| compound | symmetry | system | method | remark | work function Φ [eV] |
|---|---|---|---|---|---|
| Hf₂ZnIn | No. 123 | (110) surface plane, thickness t = 10.7 Å | HISS | - | 4.13 |
| Rh₂ZnSn₄ | No. 166 | (10-11) surface plane, thickness t = 11.1 Å | r2SCAN meta-GGA | - | 4.47 |
| Fe₂Co₃Pt₅ | No. 123 | (110) surface plane, thickness t = 3.8 Å | r2SCAN meta-GGA | - | 5.09 |
| YRu₂CP | No. 63 | (100) surface plane, thickness t = 7.5 Å | optB88-vdW | - | 4.37 |
| CoNi₂Al₂ | No. 139 | (001) surface plane, thickness t = 14.4 Å | HISS | - | 4.71 |
| Mo₂RuCu | No. 99 | (110) surface plane, thickness t = 6.7 Å | DFT (PBEsol) | - | 5.07 |
| Hf₅Mn₄Ga | No. 123 | (110) surface plane, thickness t = 8.9 Å | DFT (PBEsol) | - | 4.45 |
| MgZr₃N₄ | No. 139 | (100) surface plane, thickness t = 6.8 Å | r2SCAN meta-GGA | doubtful | 2.11 |